First-principles data

r2SCAN meta-GGA predicts that an O atom (bonded to 1 In, 1 Ga and 1 Zn; 3.19 Å from the defect) at interstitial H (charge +1; as a hydroxyl; nearest metals Ga at 2.5 Å, Zn at 2.5 Å, Ga at 2.7 Å, Ga at 3.4 Å and In at 3.4 Å) in amorphous InGaZnO4 quenched at 270 K/ps (remark: not checked against measurements; a learned potential made the glass; without the cell's charged background, about 0.2 eV higher per unit of positive charge; with the core hole its sign may differ) has an initial-state O 1s core-level binding energy shift relative to the O average in the defect-free film of 0.30 eV and an initial-state chemical shift of the O 1s XPS binding energy from the same atom's defect-free value of 0.24 eV.